Formula & System & Functional & Remark & Log10 of the rate constant of the reaction from the adsorbed state in s⁻¹ (400 °C) \\
\hline
amorphous SiO$_{2}$ with 4.1 OH per 100 Å² of surface & reaction O-[C6H15Si]* + MoCl5 → O-MoCl4* + [C6H15Si]Cl at a full inhibitor layer of butyl(dimethylamino)dimethylsilane (bound by SiMe2(nBu)(NMe2) + H* → SiC6H15* + C2H7N; 2.1 per nm²), less one molecule per cell,, surface cell area 1.45 nm², p = 10 Pa & transition-state theory on rev-vdW-DF2//r2SCAN+rVV10 & not checked against measurements; one patch of a glass that a learned potential made; the slab has a lower form; with estimated vibrations & -3.2 \\